Q: What does vdW-DF-cx give for Ti6RuTeSe in P-6 (on the lattice of Zr6RuTeSe)?
A: The density of states within about 0.2 eV of the Fermi level is 1.282 states/eV per atom.